GGA-PBEsol run on Ga2InAlO6 (space group Cm) finished: average volume per atom = 11 Å³ per atom
DFT-LDA run on H4FeMnO4 (space group P2/m) (remark: not the ground state) finished: theoretical electronic gap between occupied and empty levels = 0.000 eV
GGA-PBEsol run on Cd₂SnO₄ (space group Pbam), (010) slab, 14.9 Å thick layer finished: ⟨dNN⟩ = 2.112 Å, film thickness (nucleus to nucleus) = 13.64 Å, shortest interatomic distance = 2.048 Å
SevenNet-0 (machine-learned potential) run on In2PSb (space group R3m) finished: C44 = 9.77 GPa
LDA (VWN) run on MnFeNi₂ (space group Pmmm), (110) slab, 8.3 Å thick layer finished: magnetic moment = 1.9 Bohr magnetons per atom
DFT-LDA run on rocksalt RbBr, (110) slab, 9.7 Å thick layer finished: ionization potential (IP) = 5.3 eV
r2SCAN meta-GGA run on BaPtP (space group P2₁3), substitutional Te impurity at the P site, with 12.5% tellurium finished: average DOS within approximately ±0.4 eV of the Fermi level = 0.385 states/eV per atom
DFT-LDA run on WSiC₂ (space group P6₃mc), substitutional Bi impurity at the Si site, with 12.5% bismuth finished: cell parameter a = 3.098 Å, c-axis lattice parameter = 11.28 Å, average nearest-neighbor distance at the 4-coordinate dopant site = 2.252 Å, ΔV_atom/V_atom = 3.529 %
GGA-PBEsol run on TiPtSe₂Te₂, substitutional Sb impurity at the Te site (next to 3 Ti) in a sheet, site fraction 1/8 finished: substitutional energy = 0.7 eV
PET-MAD-S 1.6 (machine-learned potential) run on Ta2VSi6 (space group C222), (001) surface, 13.0 Å film finished: γ_surf = 2.4 J m⁻²
r2SCAN meta-GGA run on Ni₂Cu₃ (space group C2/m), (001) slab, 4.0 Å thick layer finished: maximum spin magnetic moment on a single atom = 0.809 μB
PBE+rVV10L run on Ge2BiSbTeSe4 (space group Cm) (remark: doubtful: it includes the strain energy of another functional's geometry) finished: enthalpy of mixing ΔH_mix from the Cm end members Ge₂BiSbTe₅ and Ge₂BiSbSe₅ = -0.825 meV/atom
GGA-PBEsol run on MgCdZnO₃ (space group P3m1), (112̄0) slab, 10.0 Å thick layer finished: E_vac − E_CBM = 4.5 eV
GGA-PBE run on ZrTi3O8 (space group C222) finished: theoretical width of the largest electronic gap close to EF = 2.258 eV, theoretical electronic gap between occupied and empty levels = 2.258 eV
GGA-PBE run on C49 TiSi2 (space group Cmcm), (001) surface, 7.2 Å film finished: work function = 4.4 eV [experiment: TiSi2 (Fddd): work function 4 eV]
GGA-PBE run on SnPtTe₄ (space group C2/m), (100) slab, 16.4 Å thick layer (remark: doubtful: it includes the strain energy of another functional's geometry) finished: γ_surf = 0.0 J m⁻²
GGA-PBEsol run on CrMoN₂ (space group P6₃/mmc), substitutional Ti impurity at the Mo site, with 12.5% titanium finished: average DOS within approximately ±0.4 eV of the Fermi level = 0.576 states/eV per atom
GGA-PBE run on CuAu (space group C2/m), (010) slab, 5.5 Å thick layer finished: work function = 4.7 eV
HSEsol run on H2CrO2 (space group Cmc21) (remark: not the ground state) finished: magnetic moment = 0.8 Bohr magnetons per atom
HSE06@PBE run on 3C-SiC, (110) slab, 4.6 Å film with H-terminated surfaces finished: ionization potential (IP) = 5.9 eV
GGA-PBE run on TaSiC₂ (space group P6₃mc), (101̄0) slab, 5.5 Å thick layer (remark: doubtful: it includes the strain energy of another functional's geometry) finished: γ_surf = 1.8 J m⁻²
TPSS run on HfZrTi₄N₆ (space group C2/m), substitutional C impurity at the N site (next to 1 Hf, 3 Ti and 2 Zr), with 16.7% carbon finished: average DOS within approximately ±0.4 eV of the Fermi level = 0.359 states/eV per atom
PET-OMat-S (machine-learned potential) run on Na2MnTa3O8 (space group R3m) finished: average volume per atom = 13 Å³ per atom
DFT-LDA run on TiTaW₂ (space group Cmm2) finished: average DOS within approximately ±0.2 eV of the Fermi level = 1.085 states/eV per atom, average vF = 3.849 10⁵ m/s, polycrystalline shear modulus in the Voigt-Reuss-Hill approximation = 77.68 GPa, Hill-averaged Young's modulus = 209.8 GPa, ν (Hill average) = 0.350, longitudinal wave speed cL in a polycrystal = 4.657 km/s
GGA-PBEsol run on Si3C (space group R3m), (11-20) surface, 9.9 Å film finished: ⟨dNN⟩ = 1.999 Å, film thickness (nucleus to nucleus) = 9.908 Å, shortest interatomic distance = 1.829 Å
GGA-PBE run on CoIr₃ (space group Imm2) finished: magnetic moment = 0.7 Bohr magnetons per atom
GGA-PBEsol run on half-Heusler LiGaSi finished: ν (Hill average) = 0.215, longitudinal wave speed cL in a polycrystal = 6.011 km/s, polycrystalline transverse sound velocity = 3.622 km/s, Debye temperature (elastic) = 465.7 K
MACE-MPA-0 (machine-learned potential) run on Cs₂ClBr (space group R3̄m), substitutional Se impurity at the Br site, site fraction 1/7 finished: substitutional energy = 2.3 eV
GGA-PBE run on HfP (space group Fm3̄m), (001) slab, 13.1 Å thick layer finished: average DOS within approximately ±0.2 eV of the Fermi level = 0.483 states/eV per atom
GGA-PBE run on HfVSe4 (space group C2/m), sheet, 1 layer finished: magnetic moment = 0.2 Bohr magnetons per atom
GGA-PBE run on L12 PtNi3 (space group Pm-3m), neutral B interstitial, 32-atom cell, Ni-rich finished: defect formation energy = -0.1 eV
SevenNet-l3i5 (machine-learned potential) run on Ba₃SrF₄Cl₄ (space group I4mm) finished: K0 = 39 GPa